Calculated properties

Crystal	Symmetry	Case	Theory	Result
Sn2In4Au3	P-3m1	neutral Au antisite on the Sn site, 36-atom cell, chemical potentials of the pure elements	PBEsol	formation energy 0.19 eV
Ga3Al4P2As5	R3m	Te substituting for As (site 1 of 5), 1 in 15	PBEsol	substitution energy 1.05 eV
W2S3Te	P2/m	-	LDA	hole mass (harmonic mean over directions) 0.936 m_e
Pd2La2Mg3	C2/m	(100) slab, t_film = 4.8 Å	PBEsol	work function 2.78 eV